Simulation summary

Formula	Space group	Theory	Formation energy per atom [eV per atom]
tetragonal PbCaRu₂O₆	I4̄2m	LDA	-1.76